{"formula": "O-vacancy defect in an a-Ga-Zn-O film composition of Ga:Zn = 5:1 (atomic)", "case": "174-atom model no. 7", "xc": "HSE06 + transition-state theory with r2SCAN prefactors", "remark": "a learned potential made the glass; not checked against measurements", "log D (base 10, D in cm²/s) for the +2 charge state at 100 °C": -19.4, "log D (base 10, D in cm²/s) for the +2 charge state at 200 °C": -15.7, "log D (base 10, D in cm²/s) for the +2 charge state at 300 °C": -13.4, "log D (base 10, D in cm²/s) for the +2 charge state at 400 °C": -11.7}
{"formula": "amorphous Al2O3 with 7.2 OH/nm²", "case": "reaction O-H* + Ru(EtCp)2 → O-Ru(EtCp)* + EtCpH (Ru(EtCp)2 = bis(ethylcyclopentadienyl)ruthenium) at a full inhibitor layer of acetic acid (bound by AcOH + OH* → C2H3O2* + H2O; 5.4 per nm²), A = 1.11 nm² per cell", "xc": "optB88-vdW//r2SCAN+rVV10", "remark": "not checked against measurements; from a constrained structure, not a true saddle; one patch of a glass that a learned potential made; the reference layer relaxed to a lower form; the slab has a lower form", "E_TS relative to the separated reactants [eV]": 4.99, "ΔE_TS, inhibited minus uninhibited surface, each at its best site [eV]": 4.45}
{"formula": "clean Mo(110)", "case": "reaction Mo(MeCp)(CO)2(NO) → O* + C8H7MoNO2* (Mo(MeCp)(CO)2(NO) = dicarbonyl(methylcyclopentadienyl)(nitrosyl)molybdenum) at a full inhibitor layer of acetic acid (bound by AcOH → C2H3O* + O* + ½ H2; 3.9 per nm²), less one molecule per cell,, at a gas pressure of 10 Pa, in a 1.54 nm² simulation cell", "xc": "transition-state theory on rev-vdW-DF2//r2SCAN+rVV10", "remark": "not checked against measurements; an unconfirmed saddle; with estimated vibrations", "log10(net TOF / s⁻¹) at 150 °C, without competing reactions": 4.2, "log10(net TOF / s⁻¹) at 250 °C, without competing reactions": 4.2, "log10(net TOF / s⁻¹) at 350 °C, without competing reactions": 4.1}
{"formula": "Ce-substituted Pca2₁ ZrO2, 6.25% of cation sites", "case": "(111) film, biaxial strain ε = -1%, one quasi-random cation arrangement in a Zr30Ce2O64 cell", "xc": "r2SCAN+rVV10", "average Z*_Born(Ce) [e]": 5.56, "average Z*_Born(Zr) [e]": 5.41, "average Z*_Born(O) [e]": -2.71}
{"formula": "dissociative attachment process e + OsOF4 → O⁻ + OsF4 in the gas phase", "xc": "ωB97M-V//ωB97X-D3(BJ)", "remark": "not checked against measurements; a ground state's spin is unsure", "thermochemical reaction threshold ΔE(0 K) [eV]": 3.10}
{"formula": "MoCl5 on the bare tungsten (110) surface", "case": "undissociated, 0.88 molecules/nm²", "xc": "vdW-DF2", "remark": "at best metastable, as a reacted form is lower in r2SCAN+rVV10", "shortest adsorbate–surface Mo–W distance [angstrom]": 2.69}
{"formula": "HfZrO4", "sg": "Pc, #7", "case": "substitutional Ge on the Hf site (GeHf), ordered alloy, ground-state structure in each charge state", "xc": "HSE06", "remark": "not checked against measurements", "ΔE_f (q = 0) at a hydrostatic volume change ΔV/V_0 = -1.5% [meV]": -29, "ΔE_f (q = 0) at a hydrostatic volume change ΔV/V_0 = +1.5% [meV]": 9, "strain-induced shift in formation energy under -2% in-plane biaxial strain on (001), charge state q = 0 [meV]": -70, "strain-induced shift in formation energy under +2% in-plane biaxial strain on (001), charge state q = 0 [meV]": -122, "change in defect formation energy at -1% strain under uniaxial stress along [100], charge state 0 [meV]": 48, "change in defect formation energy at +1% strain under uniaxial stress along [100], charge state 0 [meV]": -68}
{"formula": "monoclinic ZrO2", "sg": "P21/c", "case": "Bi on Zr's site, charge -1", "xc": "r²SCAN", "remark": "such values missed their lab check", "initial-state O 1s BE shift vs. pristine bulk (one atom, 3.7 Å from defect center) [eV]": -0.18, "initial-state O 1s BE shift vs. pristine bulk (one atom, 4.3 Å from defect center) [eV]": -0.28, "initial-state O 1s BE shift vs. pristine bulk (one atom, 4.6 Å from defect center) [eV]": -0.28}